DFT results

According to DFT (r2SCAN), the O-site F dopant in amorphous InGaZnO (In/Ga/Zn = 1/3/6) (charge -1, as a fluoride ion, with two electrons trapped near it, with F bonded to Ga at 1.95 Å, Zn at 1.98 Å) (remark: a learned potential made the glass; in a larger cell the conduction band may take its electrons) has a highest defect-mode frequency in the harmonic, fixed-host approximation of 440 1/cm and a Bader effective charge of that F of -0.80 e.

According to r2SCAN+rVV10, one H2 molecule on free-standing pristine monolayer InSe (remark: r2SCAN+rVV10 missed its lab check on the few such cases measured) has a permeation TS energy (gas-phase reference) of 1.70 eV, a physical adsorption energy (negative = energetically favorable) of -0.032 eV, an energy of the local minimum inside the opening referenced to the gas-phase species of 0.54 eV, an activation energy for permeation from the physisorbed state of 1.73 eV and an energy barrier from the in-pore well to the highest point of the permeation path of 1.15 eV.

According to r2SCAN+rVV10//rev-vdW-DF2, *CH₃NCH₂ → *CH₃NCH + *H on CoSi₂(111) (Si-terminated) (remark: not checked against measurements) has a reaction energy for separately adsorbed reactants and products of -0.18 eV.

At the harmonic transition-state theory on RPBE//rev-vdW-DF2 level, H transfer from adsorbed cyclo[CCHCH₂CHCHCHCHCH] to the Si-terminated IrSi(011) surface (indexed with b < a < c) to form adsorbed cyclo[CCCH₂CHCHCHCHCH] shows a lg(k_fwd/s⁻¹) at 200 °C of 11.2, a lg(k_fwd/s⁻¹) at 300 °C of 11.8, a lg(k_fwd/s⁻¹) at 400 °C of 12.3 and a log10 of the backward rate constant in site⁻¹ s⁻¹ at 300 °C and unit coverages of 8.7.

At the PBE0-D3(BJ) level, gaseous Co(OAc)2 shows an energy of the doublet relative to the quartet of 49.6 kJ/mol.

According to dielectric-dependent r2SCAN hybrid on r2SCAN geometries, sodium interstitial at the 90-degree Si-core basal-plane Shockley partial in SiC (No. 186) (4H polytype, Burgers vector 1/3⟨1-100⟩, line along ⟨11-20⟩, glide plane (0001), core structure: glide set, with the double-period reconstruction, one defect per 12.3 Å of line) (remark: the same calculation in r2SCAN missed its lab check in Si) has an Eb to the dislocation (q = +1, Eb > 0 attractive) of 1.92 eV.

At the transition-state theory on optB88-vdW//r2SCAN+rVV10 level, HfCl4 adsorbed on a full inhibitor layer of pivalic acid (bound by tBuCOOH → C5H9O2* + ½ H2; 3.4 per nm²), less one molecule per cell, on pristine Cu(111) (1.48 nm² periodic slab, gas held at 10 Pa) (remark: not checked against measurements; the inhibitors move aside, over an unknown barrier; with estimated vibrations) shows a log10 of the equilibrium site occupancy (fraction of sites) by the intact molecule at 250 °C, neglecting reactions of 0.0.

According to hybrid DFT (HSE06), V_O defect in the interface region of a-Al₂O₃ on a-In₃GaZn₂O₈ (at a depth of 5.4 Å in amorphous In₃GaZn₂O₈ from interface 1, with 3 In and 1 Zn nearest neighbors) (remark: one site in one model) has a net magnetic moment (spin only) in charge state 0 of 0.00 μ_B and a shortest In–Zn separation across the vacancy, charge state 0 of 3.42 Å.

According to DFT (r2SCAN), an O vacancy holding one H in amorphous In-Zn oxide (In:Zn = 1:5) (charge +1, with H bonded to Zn at 1.80 Å, In at 1.91 Å, and 3.01 Å from the nearest O) (remark: a learned potential made the glass; this method's wavenumbers just missed their lab check) has a harmonic ν_max of H of 1216 1/cm and a Bader charge on H of -0.45 e.

At the r2SCAN+rVV10//rev-vdW-DF2 level, CoF₂* dissociation to CoF* + F* on the CoSi(100) surface exposing both Co and Si (remark: the same calculation in rev-vdW-DF2 missed its lab check; the energy of spin polarization is rev-vdW-DF2's; no saddle, as the path falls straight to the products; the slab's lower magnetic state isn't used) shows a top of the proposed energy profile, referenced to the adsorbed reactant of 0.13 eV.

At the LAK on r2SCAN geometries level, a Ga atom (bonded to 4 O; to 5 O without the defect; 2.71 Å from the defect) at an O vacancy (charge +2; the missing O was bonded to 3 Ga; nearest metals Ga at 2.3 Å, Ga at 2.4 Å, Ga at 2.7 Å, Ga at 3.0 Å and Ga at 3.3 Å) in a-Ga₂O₃ (remark: such values missed their lab check; a learned potential made the glass; the sign means little, as η is near 1) shows a C_Q (e²qQ/h) of ⁷¹Ga of 38.3 MHz.

At the DFT-PBEsol level, the hydrogen interstitial in AlAs (q = -1) shows a 2nd to 5th shortest H–As interatomic distance of 2.91 Å, a H–As stretching force constant for the 2nd to 5th nearest As atoms of 0.9 eV/Å², a d(H–As) for the 6th nearest As atom of 3.08 Å and a H–As stretching force constant for the 6th nearest As atom of 0.4 eV/Å².

At the DD-r2SCAN level, N on O's site next to a vacancy of O in hexagonal La2O3 (P-3m1) (in its lowest form at each charge) (remark: the supercell may bias an open shell's anisotropy; not checked against measurements) shows an algebraically smallest eigenvalue of Pij, the elastic dipole tensor, in the 0 charge state (positive if the crystal expands) of 2.7 eV, a middle principal value of the elastic dipole tensor Pij at q = 0 (positive = expands the crystal) of 7.9 eV and a P1 in the 0 charge state (elastic dipole principal values ordered P1 ≥ P2 ≥ P3, positive for dilatation of the crystal) of 8.1 eV.

According to RPBE on rescaled rev-vdW-DF2 geometries, substitutional Ru on one Al site 4.0 Å below the Al-terminated Al₃Ti(110) surface (remark: the same calculation in rev-vdW-DF2 missed its lab check on pure metals) has a reaction energy ΔE for host + Ru(s) → Ru-substituted host + Al(s) of 0.71 eV.

According to transition-state theory on ωB97M-V//r2SCAN+rVV10, the reaction [C6H5S]* + HfCp(NMe2)3 → NMe2* + [C6H5S]Hf(C5H5)(NMe2)2 (HfCp(NMe2)3 = (cyclopentadienyl)tris(dimethylamido)hafnium) at a full inhibitor layer of benzenethiol (bound by PhSH + NH2* → C6H5S* + NH3; 3.4 per nm²) on amorphous Si₃N₄ film surface with NH₂ and NH site densities of 4.3 and 4.3 nm⁻², respectively (1.16 nm² periodic slab, gas held at 10 Pa) (remark: not checked against measurements; from a constrained structure, not a true saddle; its edge-sharing tetrahedra may be unusually reactive; one patch of a glass that a learned potential made; the final products' energy is unknown; the slab has a lower form; with estimated vibrations) has a log10 of the net rate per site in s⁻¹ at 150 °C, for this reaction in the absence of competing ones of -62.0, a log10 of the net rate per site in s⁻¹ at 250 °C, for this reaction in the absence of competing ones of -51.0 and a log10 of the net rate per site in s⁻¹ at 350 °C, for this reaction in the absence of competing ones of -43.5.

At the rev-vdW-DF2//r2SCAN+rVV10 level, initially bare AlN(10-10), after replacing 4.3 N per nm² by 3 Cl each (0.93 nm² cell) (remark: a rebuilt layer, which a real surface needn't reach) shows a ΔE_vac vs. the unmodified surface (referenced to the potential deep in the slab) of 1.83 eV.

According to DFT-PBEsol, tetragonal (P42/nmc) HfO2 with Al on 6.25% of the cation sites, Ce on 3.12% of the cation sites and compensating vacancies on 1.56% of the O sites (stress-free, one quasi-random Hf29Al2CeO63 cell) (remark: not checked against measurements; the tetragonal cell is distorted, and is tetragonal only on average) has a mean high-frequency relative permittivity of 5.10.

At the DFT (LDA) level, t-phase (P42/nmc) Hf₀.₅Zr₀.₅O₂ with Nb dopants on 12.5% and compensating vacancies on 3.12% of the cation sublattice (fully relaxed Zr₁₄Hf₁₃Nb₄O₆₄ supercell, one special quasi-random structure) (remark: not checked against measurements; the tetragonal cell is distorted, and is tetragonal only on average) shows a mean high-frequency relative permittivity of 5.57.

According to RPBE, a single Ta adatom on Ni(111) has a dTS(ad–Ni), shortest, lowest-barrier hop of 2.24 Å, a transition-state height above the clean surface's topmost atom, for the lowest-barrier hop of 1.69 Å, a net atomic charge from Bader analysis at the saddle of the easiest hop of 0.82 e and an absolute Hirshfeld spin moment of the adatom at the saddle point of the easiest hop of 0.27 μ_B.

According to r2SCAN with half a core hole, an O atom (neighbours Zn at 1.97 Å (which has 4 O), Zn at 2.01 Å (3 O), Zn at 2.03 Å (4 O), In at 2.17 Å (6 O); 3.1 Å from the defect) at an O vacancy (charge 0; the missing O was bonded to 1 Ga and 2 Zn; nearest metals Ga at 1.5 Å, Zn at 1.6 Å, Zn at 2.0 Å, Zn at 3.5 Å and Zn at 3.6 Å) in amorphous indium gallium zinc oxide with an atomic ratio of In:Ga:Zn = 1:1:2 (1 eV smearing, energy calibration from the experimental ZnO peak position) (remark: such values missed their lab check; a learned potential made the glass) has a rising-edge energy at 0.25 Mb in the O K-edge absorption spectrum of 531.68 eV, a center of gravity of the O K-edge absorption from 528 to 548 eV of 538.67 eV, an O K-edge XAS peak position (1st of 4 peaks) of 534.4 eV, a photon energy of O K-edge absorption peak 2 of 4 of 538.2 eV, an O K-edge absorption peak energy (3rd of 4 peaks) of 541.9 eV and an O K-edge XAS peak position (4th of 4 peaks) of 546.1 eV.

According to TASK on r2SCAN geometries, antimony-doped germanium (Fd-3m) with a substitutional dopant concentration of 8.1×10²⁰ cm⁻³ (1.85 at.%) (non-SOC calculation, ordered array of neutral impurities, host at its undoped r2SCAN lattice constants, conduction band edge defined at L) (remark: not checked against measurements; the sampled k-points may miss some valleys) has a Fermi level relative to the conduction band minimum of 0.443 eV.

According to transition-state theory on rev-vdW-DF2//r2SCAN+rVV10, the reaction Zr(NMe2)4 → C8H23N4Zr* + H* (by C-H scission, on the surface's metal atoms; Zr(NMe2)4 = tetrakis(dimethylamido)zirconium) on TiN (100), bare (1.16 nm² periodic slab, gas held at 10 Pa) (remark: this method missed its lab check on sticking probabilities; assumes that the H is carried off; crowded by its periodic images) has a log10 of the net rate per site in s⁻¹ at 150 °C, for this reaction in the absence of competing ones of 2.8, a log10 of the net rate per site in s⁻¹ at 250 °C, for this reaction in the absence of competing ones of 4.0, a log10 of the net rate per site in s⁻¹ at 350 °C, for this reaction in the absence of competing ones of 4.1 and a log10 of the net rate per site in s⁻¹ at 450 °C, for this reaction in the absence of competing ones of 4.0.

According to PBEsol on r2SCAN geometries, sodium in place of an tantalum atom in amorphous Ru₃₇Ta₃₇N₂₆ (sample mean, one value per site) (remark: not checked against measurements; a learned potential made the glass; only 2 sites gave a value; sites were chosen for an easy hop of the host's atom) has a binding energy to a neighboring Ta vacancy (positive = attractive) of -0.30 eV.

According to r2SCAN ΔSCF on r2SCAN+rVV10 geometries, an I atom (in a molecule with no bond to the surface; accepting 2 H bonds from O) of intact adsorbed SiH2I2 on amorphous Al₂O₃ with 7.2 OH groups/nm² (adsorbate coverage of 0.90 per nm²) (remark: its lab check passed, but had no case like this; one small patch, and a learned potential made the glass; the surface is metastable, as it has a lower form; partly dissociated, with a bond stretched by over 18%; a bond of the surface opens) has an I 3d5/2 core ionization energy (relative to the vacuum level of the surface with no adsorbate, calibrated using one experimental peak) of 623.67 eV.